First-principles data

Within DFT-PBEsol, TiMnCoSn in F-43m is found to have an energy of formation of -0.31 eV/atom. Ba₂SrO₃ in No. 71 was studied in DFT-r2SCAN, where its energy of formation equals -2.86 eV/atom.